Calculated properties

Q: What does r2SCAN give for Sc$_5$Pd$_9$Si$_7$ (P$\bar{6}$)?
A: The ρλ along the worst axis is 73.5 ×10⁻¹⁶ Ω m².

Q: What does r2SCAN give for Ti$_3$VIn$_2$N$_2$ (P3m1)?
A: The ρλ along the worst axis is 56.3 ×10⁻¹⁶ Ω m².